| Compound | Space group | Method | Absorption cross section per particle volume (C<sub>abs</sub>/V) for a small sphere immersed in water, 400 to 700 nm [μm²/μm³] | Absorption cross section per particle volume (C<sub>abs</sub>/V) for a small sphere immersed in water, 700 to 1350 nm [μm²/μm³] |
|---|---|---|---|---|
| Y<sub>6</sub>SiTe<sub>3</sub>S<sub>2</sub> | C2/m, No. 12 | r2SCAN+rVV10 | 18 | 13 |
| Ti<sub>6</sub>Ni<sub>7</sub>Ga<sub>16</sub> | Fm-3m, No. 225 | r2SCAN | 15 | 4.5 |
| ZrNbW<sub>14</sub> | Cmmm, No. 65 | r2SCAN | 11 | 4.1 |
| PdGaSb | P4<sub>2</sub>/mmc, No. 131 | r2SCAN | 17 | 4.0 |
| CaAu<sub>7</sub> | Fm-3m, No. 225 | r2SCAN | 32 | 2.9 |
| LaPdZn<sub>11</sub> | C2/m, No. 12 | r2SCAN | 13 | 3.6 |
| SrPdAu4In | I-4m2 | r2SCAN | 21 | 3.8 |
| SrPd2As2 | P4/mmm | r2SCAN | 23 | 10 |
| LaYB<sub>12</sub> | Fm-3m, No. 225 | r2SCAN | 9.4 | 27 |
| Sr<sub>2</sub>NiZnGa<sub>2</sub> | Ibam, No. 72 | r2SCAN | 25 | 6.4 |
| LaPt10Bi | Pmmm | r2SCAN | 13 | 3.9 |
| Y<sub>4</sub>Cu<sub>3</sub>O<sub>4</sub>S<sub>4</sub> | I-42m, No. 121 | r2SCAN | 2.2 | 1.8 |
| SrMgPt2Zn | I-4m2 | r2SCAN | 18 | 7.9 |
| PdSnGe | F-43m, No. 216 | r2SCAN | 15 | 4.8 |
| TbNi₁₂B₆ (terbium nickel boride) | R3̄m, #166 | r2SCAN | 21 | 5.2 |
| Sr3MgZn | Cmcm | r2SCAN | 44 | 6.7 |